According to r²SCAN+U, Sr₁₀Fe₁₀O₂₇ in Pmm2 has a first-neighbor distance r(Fe–O) of 1.82 Å and a first-neighbor distance r(Sr–O) of 2.59 Å. According to r²SCAN+U+rVV10, vanadium tetrafluoride in Pnnm has a first-neighbor distance r(V–F) of 1.71 Å. At the DFT (r2SCAN) level, PbNb5Se8 in C2/m shows a first-neighbor distance r(Nb–Se) of 2.51 Å and a first-neighbor distance r(Pb–Se) of 3.29 Å. According to DFT (r2SCAN), Ba₂Ir₃SbO₁₂ in C2 has a first-neighbor distance r(Ir–O) of 1.90 Å, a first-neighbor distance r(Sb–O) of 1.96 Å and a first-neighbor distance r(Ba–O) of 2.71 Å. According to r²SCAN+U, KNi₃AlSi₃O₁₀(OH)₂ in P1 has a first-neighbor distance r(H–O) of 0.96 Å, a first-neighbor distance r(Si–O) of 1.59 Å, a first-neighbor distance r(Al–O) of 1.74 Å, a first-neighbor distance r(Ni–O) of 2.00 Å and a first-neighbor distance r(K–O) of 2.73 Å. According to DFT (r2SCAN), ScRhPt6 in P4/mmm has a first-neighbor distance r(Pt–Pt) of 2.75 Å, a first-neighbor distance r(Rh–Pt) of 2.78 Å and a first-neighbor distance r(Sc–Pt) of 2.78 Å. At the DFT (r2SCAN) level, Ti6PtSb in Pm-3 shows a first-neighbor distance r(Ti–Ti) of 2.45 Å, a first-neighbor distance r(Ti–Pt) of 2.83 Å and a first-neighbor distance r(Ti–Sb) of 2.88 Å. At the DFT (r2SCAN) level, LaRhF₆ in Fm3̄m shows a first-neighbor distance r(Rh–F) of 1.97 Å and a first-neighbor distance r(La–F) of 2.32 Å. At the DFT (r2SCAN) level, V2Rh3Ir3 in Pm shows a first-neighbor distance r(V–Ir) of 2.65 Å, a first-neighbor distance r(Rh–Rh) of 2.66 Å and a first-neighbor distance r(V–Rh) of 2.66 Å. According to r²SCAN+rVV10, SrNbP in P4/nmm has a first-neighbor distance r(Nb–P) of 2.61 Å and a first-neighbor distance r(Sr–P) of 3.10 Å. According to r²SCAN+U, Cs₃AcNp₂O₉ in P3̄m1 has a first-neighbor distance r(Np–O) of 2.02 Å, a first-neighbor distance r(Ac–O) of 2.52 Å and a first-neighbor distance r(Cs–O) of 3.12 Å. According to DFT (r2SCAN), Ti5In2 in C2/m has a first-neighbor distance r(Ti–Ti) of 2.82 Å and a first-neighbor distance r(Ti–In) of 2.86 Å. According to DFT (r2SCAN), Mo₂Si in I4/mcm has a first-neighbor distance r(Si–Si) of 2.46 Å and a first-neighbor distance r(Mo–Si) of 2.55 Å. At the r²SCAN+rVV10 level, FrCoS₂ in Immm shows a first-neighbor distance r(Co–S) of 2.18 Å and a first-neighbor distance r(Fr–S) of 3.48 Å. At the DFT (r2SCAN) level, Lu₃AuO₆ in P1̄ shows a first-neighbor distance r(Au–O) of 2.00 Å and a first-neighbor distance r(Lu–O) of 2.17 Å. According to DFT (r2SCAN), Zr₉Mo₄P in P6₃/mmc has a first-neighbor distance r(Zr–P) of 2.71 Å, a first-neighbor distance r(Mo–Mo) of 2.72 Å and a first-neighbor distance r(Zr–Mo) of 2.92 Å.